Simulation summary

Calculations on Pd5PtCu6 (Cmmm) with r2SCAN meta-GGA yield an E_form of -0.1 eV/atom.
Calculations on Y3Ni4Sn4 (Immm) with r2SCAN meta-GGA yield an E_form of -0.5 eV/atom.
Calculations on Ga2 Hf1 Ni1 (I4mm, No. 107) with r2SCAN meta-GGA yield an E_form of -0.6 eV/atom.
Calculations on Hf1 O6 Rb2 Te1 (Fm-3m, No. 225) with r2SCAN meta-GGA yield an E_form of -2.2 eV/atom.
Calculations on Pt3 Rh5 (Cmmm, No. 65) with r2SCAN meta-GGA yield an E_form of 0.0 eV/atom.
Calculations on Ca1 O12 P4 Rb2 (I-4, No. 82) with r2SCAN meta-GGA yield an E_form of -2.6 eV/atom.
Calculations on Cs2 P2 Se6 Sn1 (P2₁/c, No. 14) with r2SCAN+rVV10 yield an E_form of -0.7 eV/atom.
Calculations on Co1 Ir1 Ru4 (Amm2, No. 38) with r2SCAN meta-GGA yield an E_form of 0.0 eV/atom.